DFT results

compound & system & functional & minimum S-Ag distance between adsorbate S and surface Ag [angstrom] \\
\hline
H₂S(ads) on clean Ag(111) & adsorbed as the whole molecule, 0.87 per square nanometre & rev-vdW-DF2 & 2.77 \\